Computed values

According to HSE, the Vac_Ge defect in beta-GeS₂ (Wyckoff 4e, x = 0.34, y = 0.5, z = 0.7) (remark: further charges may be stable) has a charge-state transition level (2+/+) referenced to the VBM of 0.98 eV, a charge-state transition level (2+/+) under the CBM of 2.49 eV, a charge-state transition level (+/0) referenced to the VBM of 1.02 eV, a charge-state transition level (+/0) under the CBM of 2.45 eV, a charge-state transition level (0/2−) referenced to the VBM of 2.53 eV and a charge-state transition level (0/2−) under the CBM of 0.94 eV.

At the r2SCAN+rVV10 level, InRhBa₆ in C2/m shows a heat of formation of -0.2 eV per atom.

According to r²SCAN, a (1 3 1)-oriented surface of CoYGe₂ in Cmcm (terminated by Co over Ge) has a vacuum work function of 4.1 eV.

According to r2SCAN with HSE06 band edges, the Li_Cd defect in ZnCdGe₂P₄ in I4̄ (growth conditions giving the lowest defect formation energy) has a formation energy with the Fermi level at midgap of 0.28 eV.

Measurements on ZnSe (F-43m) find a defect level above the valence band of 114 meV (for N, acceptor, LPE and OMCVD-grown, photoluminescence) and a defect level above the valence band of 110 meV (for N, acceptor). According to r2SCAN with HSE06 band edges, the N_Se defect in ZnSe has a charge-state transition level (0/−) referenced to the VBM of 0.11 eV and a charge-state transition level (0/−) under the CBM of 2.31 eV.

At the r2SCAN with HSE06 band edges level, the Vac_F defect in Mg₂BO₃F in Pnma (remark: further charges may be stable) shows a number of singly occupied orbitals in the +1 charge state of 0.00, a number of singly occupied orbitals in the 0 charge state of 1 and a number of singly occupied orbitals in the -1 charge state of 0.00.

According to PBE0, a nearest-neighbor Mg_In–Mo_In pair in c-In₂O₃ (remark: at or just beyond a band edge in HSE06) has a charge-state transition level (+/0) referenced to the VBM of 3.13 eV and a charge-state transition level (+/0) under the CBM of 0.17 eV.

At the r²SCAN level, a (101̄0)-oriented surface of hexagonal close-packed Mg (terminated by Mg over Mg) shows an isotropic surface stress f (tensile positive) of 0.5 N/m.